Calculated properties

Ag₂FeSbO₆ [P2₁/c, monoclinic] was studied in r²SCAN+U, where its V_zz at the Ag nucleus equals -12.0 ×10²¹ V/m², its silver electric field gradient (EFG) asymmetry parameter equals 0.38, its V_zz at the Fe nucleus equals 4.51 ×10²¹ V/m², its iron electric field gradient (EFG) asymmetry parameter equals 0.63, its V_zz at the Sb nucleus equals 6.60 ×10²¹ V/m² and its antimony electric field gradient (EFG) asymmetry parameter equals 0.85. Within r2SCAN, MnAuAsO [P4/nmm] is found to have a magnitude of e²qQ/h at the Au site of 52.0 MHz and a highest Au NQR frequency of 26.0 MHz. Within r²SCAN + spin-orbit coupling, Tl2MnCl3F [Immm] is found to have a magneto-crystalline anisotropy energy density K_MCA of 0.0077 MJ/m³ and a MAE of 0.0082 meV per magnetic atom. Within r²SCAN + spin-orbit coupling, free carriers (electrons) in Y₄Si₂O₇S₃ [I4₁/amd, tetragonal] is found to have a thermoelectric power (TEP) at 900 K with doping of 1e+21 per cubic centimetre of -70 μV/K.